According to HSE06 hybrid DFT, CdZn4Te5 [P3m1] has a calculated energy band gap of 1.86 eV. At the HSE06 hybrid DFT level, BaRhSb [P2$_1$/c, no. 14] shows a calculated energy band gap of 0.00 eV.